Within HSE06, cubic BaBi2Si3O12Te (#198) is found to have a computed band gap with spin-orbit coupling of 4.40 eV. the (221) cubic W3V surface (#225) was studied in r²SCAN, where its work function equals 4.27 eV.